DFT results

| crystal | space group | functional | result |
|---|---|---|---|
| cadmium lead selenide (CdPbSe$_{2}$) | Pmc2$_{1}$, no. 26 | HSE12s | mean electron effective mass 0.48 electron masses |
| Ca4AsSe2Cl | I4/mmm | PET-MAD-S 1.6 (machine-learned potential) | elastic constant C44 25.52 GPa; Poisson's ratio (Hill average) 0.213; longitudinal speed of sound in a polycrystal 5.008 km/s; transverse speed of sound in a polycrystal 3.023 km/s; elastic Debye temperature 335.1 K |